Simulation summary

compound  symmetry  case  theory  result  experiment
trigonal Sc₂GaN₃  P-3m1  -2.4% uniaxial strain along [11-20]  DFT-LDA  energy relative to the unstrained cell 6.979 meV/atom; uniaxial stress, positive in tension -9.264 GPa  -
beta′-AgZn  Pm-3m  -1% uniaxial strain along [111]  DFT-LDA  density of states within about 0.2 eV of the Fermi level 0.236 states/eV per atom; mean Fermi velocity 14.77 10⁵ m/s; energy relative to the unstrained cell 0.714 meV/atom; uniaxial stress, positive in tension -1.611 GPa  -
Li4Eu3TmSn4  P63mc  -  PBE+U  energy of formation -0.54 eV per atom  -
tetragonal Al₂PAs  P-4m2  +2.4% biaxial strain in the (001) plane  HSE06@PBE  theoretical band gap 1.95 eV  -
GaP  R-3m  -  GGA-PBEsol  lattice constant a 3.827 Å; lattice constant c 19.07 Å; density 4.148 g/cm³; mean distance to the nearest neighbour 2.286 Å; shortest distance from Ga to another atom 2.368 Å  GaP (zinc blende, F-43m): density = 4.138 g/cm³
Cu4InGa3O8  P-3m1  -2% biaxial strain in the (10-10) plane  optB88-vdW  mean electron mass 0.53 electron masses  -
Lu5Fe15C4  P4/mmm  -  GGA-PBE  energy of formation -0.06 eV per atom  -
orthorhombic Pb₂HfSnO₆  Pmm2  -  GGA-PBEsol  theoretical band gap 1.98 eV  -
HfMoTi2O8  C2/m  -  GGA-PBEsol  energy of formation -2.92 eV per atom  -
rhombohedral diindium trioxide  R3m  -  HSE  theoretical band gap 2.03 eV  In2O3 (cubic, Ia-3): band gap = 2.8 eV
tetragonal Ba₂PbSn₃O₉  P4/mmm  -  SevenNet-0 (machine-learned potential)  shear modulus (Hill average) 78.87 GPa; Young's modulus (Hill average) 199.2 GPa; elastic constant C11 250.8 GPa; elastic constant C12 86.20 GPa; elastic constant C13 83.42 GPa; elastic constant C33 251.7 GPa  -
rhombohedral SnBi₂P₂I₂  R3m  -  DFT-LDA  density of states within about 0.2 eV of the Fermi level 0.552 states/eV per atom  -
tetragonal SrCaNb₂O₆  P4/mmm  -  GGA-PBEsol  energy of formation -2.88 eV per atom  -
trigonal Pt₂ZnSe₃  P-3m1  -  PET-OMat-S (machine-learned potential)  energy of formation -0.39 eV per atom  -
tetragonal Pb₂ZnCl₆  I4/mmm  -  r²SCAN  volume 24.1 Å³ per atom  -
hexagonal silver monochloride  P6₃mc  -  GGA-PBE  hole mass (harmonic mean over directions) 0.903 m_e  -